Calculated properties

| compound | symmetry | theory | result |
|---|---|---|---|
| Sc4Zn2In5 | P2/m | r2SCAN meta-GGA | 44 component of the elastic stiffness tensor in Voigt notation 63.2 GPa; 55 component of the elastic stiffness tensor in Voigt notation 27.8 GPa; 66 component of the elastic stiffness tensor in Voigt notation 69.8 GPa; 15 component of the elastic stiffness tensor in Voigt notation -17.4 GPa; 25 component of the elastic stiffness tensor in Voigt notation -0.3 GPa; 35 component of the elastic stiffness tensor in Voigt notation 8.7 GPa |
| MgNiCuSn | F-43m | r2SCAN meta-GGA | 11 component of the elastic stiffness tensor in Voigt notation 137 GPa; 12 component of the elastic stiffness tensor in Voigt notation 99.0 GPa; 44 component of the elastic stiffness tensor in Voigt notation 77.8 GPa |
| ZnBeSe2 | P-4m2 | r2SCAN meta-GGA | 11 component of the elastic stiffness tensor in Voigt notation 132 GPa; 12 component of the elastic stiffness tensor in Voigt notation 27.6 GPa; 13 component of the elastic stiffness tensor in Voigt notation 54.0 GPa; 33 component of the elastic stiffness tensor in Voigt notation 112 GPa; 44 component of the elastic stiffness tensor in Voigt notation 51.9 GPa; 66 component of the elastic stiffness tensor in Voigt notation 27.3 GPa |
| orthorhombic K<sub>2</sub>AuAs (potassium gold arsenide) | Cmcm, orthorhombic | r2SCAN+rVV10 | 44 component of the elastic stiffness tensor in Voigt notation 22.1 GPa; 55 component of the elastic stiffness tensor in Voigt notation 7.4 GPa; 66 component of the elastic stiffness tensor in Voigt notation 7.2 GPa |
| monoclinic CaFe<sub>3</sub>N<sub>3</sub> (calcium iron nitride) | P2<sub>1</sub>/m, monoclinic | r2SCAN meta-GGA | 11 component of the elastic stiffness tensor in Voigt notation 220 GPa; 12 component of the elastic stiffness tensor in Voigt notation 60.4 GPa; 13 component of the elastic stiffness tensor in Voigt notation 63.4 GPa; 22 component of the elastic stiffness tensor in Voigt notation 206 GPa; 23 component of the elastic stiffness tensor in Voigt notation 47.8 GPa; 33 component of the elastic stiffness tensor in Voigt notation 170 GPa |
| monoclinic PdRh<sub>2</sub>Te<sub>6</sub> (palladium rhodium telluride) | C2/m, monoclinic | r2SCAN+rVV10 | 11 component of the elastic stiffness tensor in Voigt notation 173 GPa; 12 component of the elastic stiffness tensor in Voigt notation 60.2 GPa; 13 component of the elastic stiffness tensor in Voigt notation 65.1 GPa; 22 component of the elastic stiffness tensor in Voigt notation 145 GPa; 23 component of the elastic stiffness tensor in Voigt notation 53.7 GPa; 33 component of the elastic stiffness tensor in Voigt notation 93.1 GPa |
| Ir5PtAl6 | Cmmm | r2SCAN meta-GGA | 44 component of the elastic stiffness tensor in Voigt notation 130 GPa; 55 component of the elastic stiffness tensor in Voigt notation 130 GPa; 66 component of the elastic stiffness tensor in Voigt notation 173 GPa |
| LaAgAl3 | Cmcm | r2SCAN meta-GGA | 11 component of the elastic stiffness tensor in Voigt notation 115 GPa; 12 component of the elastic stiffness tensor in Voigt notation 77.3 GPa; 13 component of the elastic stiffness tensor in Voigt notation 62.2 GPa; 22 component of the elastic stiffness tensor in Voigt notation 114 GPa; 23 component of the elastic stiffness tensor in Voigt notation 47.4 GPa; 33 component of the elastic stiffness tensor in Voigt notation 127 GPa |
| monoclinic LaPtO<sub>3</sub> (lanthanum platinum oxide) | C2/m, monoclinic | r2SCAN meta-GGA | 11 component of the elastic stiffness tensor in Voigt notation 223 GPa; 12 component of the elastic stiffness tensor in Voigt notation 98.9 GPa; 13 component of the elastic stiffness tensor in Voigt notation 112 GPa; 22 component of the elastic stiffness tensor in Voigt notation 243 GPa; 23 component of the elastic stiffness tensor in Voigt notation 186 GPa; 33 component of the elastic stiffness tensor in Voigt notation 298 GPa |
| triclinic C<sub>9</sub>H<sub>8</sub>O<sub>4</sub>S | P-1, triclinic | r2SCAN+rVV10 | 24 component of the elastic stiffness tensor in Voigt notation 3.2 GPa; 25 component of the elastic stiffness tensor in Voigt notation 1.0 GPa; 26 component of the elastic stiffness tensor in Voigt notation 4.9 GPa; 34 component of the elastic stiffness tensor in Voigt notation 6.7 GPa; 35 component of the elastic stiffness tensor in Voigt notation 1.1 GPa; 36 component of the elastic stiffness tensor in Voigt notation 1.2 GPa |
| YAuO3 | P21/m | r2SCAN meta-GGA | 44 component of the elastic stiffness tensor in Voigt notation 79.9 GPa; 55 component of the elastic stiffness tensor in Voigt notation 46.9 GPa; 66 component of the elastic stiffness tensor in Voigt notation 52.3 GPa; 15 component of the elastic stiffness tensor in Voigt notation 33.6 GPa; 25 component of the elastic stiffness tensor in Voigt notation 11.3 GPa; 35 component of the elastic stiffness tensor in Voigt notation 76.7 GPa |
| cubic RuIr<sub>7</sub> intermetallic | Fm-3m, cubic | r2SCAN meta-GGA | 11 component of the elastic stiffness tensor in Voigt notation 629 GPa; 12 component of the elastic stiffness tensor in Voigt notation 245 GPa; 44 component of the elastic stiffness tensor in Voigt notation 285 GPa |
| monoclinic Ti<sub>5</sub>WC<sub>5</sub> (titanium tungsten carbide) | C2/m, monoclinic | r2SCAN meta-GGA | 46 component of the elastic stiffness tensor in Voigt notation 4.3 GPa |
| monoclinic HfTi<sub>2</sub>NiPd<sub>3</sub>As<sub>4</sub> | Pm, monoclinic | r2SCAN meta-GGA | 11 component of the elastic stiffness tensor in Voigt notation 183 GPa; 12 component of the elastic stiffness tensor in Voigt notation 108 GPa; 13 component of the elastic stiffness tensor in Voigt notation 95.0 GPa; 22 component of the elastic stiffness tensor in Voigt notation 212 GPa; 23 component of the elastic stiffness tensor in Voigt notation 117 GPa; 33 component of the elastic stiffness tensor in Voigt notation 247 GPa |
| monoclinic Mg<sub>2</sub>ZrTiN<sub>4</sub> (magnesium zirconium titanium nitride) | P2/m, monoclinic | r2SCAN meta-GGA | 44 component of the elastic stiffness tensor in Voigt notation 159 GPa; 55 component of the elastic stiffness tensor in Voigt notation 129 GPa; 66 component of the elastic stiffness tensor in Voigt notation 141 GPa; 15 component of the elastic stiffness tensor in Voigt notation 27.3 GPa; 25 component of the elastic stiffness tensor in Voigt notation -31.1 GPa; 35 component of the elastic stiffness tensor in Voigt notation -30.9 GPa |
| triclinic C<sub>16</sub>H<sub>10</sub>O<sub>2</sub>S | P-1, triclinic | r2SCAN+rVV10 | 44 component of the elastic stiffness tensor in Voigt notation 4.8 GPa; 55 component of the elastic stiffness tensor in Voigt notation 11.3 GPa; 66 component of the elastic stiffness tensor in Voigt notation 5.3 GPa; 14 component of the elastic stiffness tensor in Voigt notation -0.3 GPa; 15 component of the elastic stiffness tensor in Voigt notation -5.2 GPa; 16 component of the elastic stiffness tensor in Voigt notation -1.2 GPa |
| Fe2P-type Pt<sub>2</sub>Ge | - | r2SCAN meta-GGA | 11 component of the elastic stiffness tensor in Voigt notation 223 GPa; 12 component of the elastic stiffness tensor in Voigt notation 190 GPa; 13 component of the elastic stiffness tensor in Voigt notation 173 GPa; 33 component of the elastic stiffness tensor in Voigt notation 210 GPa; 44 component of the elastic stiffness tensor in Voigt notation 71.6 GPa |
| orthorhombic BaAgScS<sub>3</sub> (barium silver scandium sulfide) | Pnma, orthorhombic | r2SCAN meta-GGA | 44 component of the elastic stiffness tensor in Voigt notation 36.9 GPa; 55 component of the elastic stiffness tensor in Voigt notation 15.5 GPa; 66 component of the elastic stiffness tensor in Voigt notation 37.8 GPa |
| orthorhombic Sn(SCN)F | Pnma, orthorhombic | r2SCAN+rVV10 | 44 component of the elastic stiffness tensor in Voigt notation 9.3 GPa; 55 component of the elastic stiffness tensor in Voigt notation 11.6 GPa; 66 component of the elastic stiffness tensor in Voigt notation 8.2 GPa |
| monoclinic MnAlF<sub>5</sub> (manganese aluminum fluoride) | C2/c, monoclinic | r2SCAN+U | 44 component of the elastic stiffness tensor in Voigt notation 40.7 GPa; 55 component of the elastic stiffness tensor in Voigt notation 72.9 GPa; 66 component of the elastic stiffness tensor in Voigt notation 23.3 GPa; 15 component of the elastic stiffness tensor in Voigt notation 61.1 GPa; 25 component of the elastic stiffness tensor in Voigt notation -12.0 GPa; 35 component of the elastic stiffness tensor in Voigt notation -22.3 GPa |
| trigonal LaSc<sub>3</sub>Al<sub>8</sub> intermetallic | P3m1, trigonal | r2SCAN meta-GGA | 11 component of the elastic stiffness tensor in Voigt notation 174 GPa; 12 component of the elastic stiffness tensor in Voigt notation 41.7 GPa; 13 component of the elastic stiffness tensor in Voigt notation 49.3 GPa; 33 component of the elastic stiffness tensor in Voigt notation 135 GPa; 44 component of the elastic stiffness tensor in Voigt notation 65.5 GPa; 14 component of the elastic stiffness tensor in Voigt notation 1.3 GPa |
| orthorhombic MoRhIr<sub>4</sub> intermetallic | Cmmm, orthorhombic | r2SCAN meta-GGA | 44 component of the elastic stiffness tensor in Voigt notation 253 GPa; 55 component of the elastic stiffness tensor in Voigt notation 263 GPa; 66 component of the elastic stiffness tensor in Voigt notation 240 GPa |
| trigonal SrPtAsO<sub>6</sub> | P312, trigonal | r2SCAN meta-GGA | 11 component of the elastic stiffness tensor in Voigt notation 233 GPa; 12 component of the elastic stiffness tensor in Voigt notation 139 GPa; 13 component of the elastic stiffness tensor in Voigt notation 63.6 GPa; 33 component of the elastic stiffness tensor in Voigt notation 129 GPa; 44 component of the elastic stiffness tensor in Voigt notation 40.9 GPa; 15 component of the elastic stiffness tensor in Voigt notation 24.8 GPa |
| tetragonal Sc<sub>2</sub>ZnAl<sub>9</sub> intermetallic | P4/mmm, tetragonal | r2SCAN meta-GGA | 11 component of the elastic stiffness tensor in Voigt notation 144 GPa; 12 component of the elastic stiffness tensor in Voigt notation 78.8 GPa; 13 component of the elastic stiffness tensor in Voigt notation 54.4 GPa; 33 component of the elastic stiffness tensor in Voigt notation 154 GPa; 44 component of the elastic stiffness tensor in Voigt notation 23.2 GPa; 66 component of the elastic stiffness tensor in Voigt notation 63.4 GPa |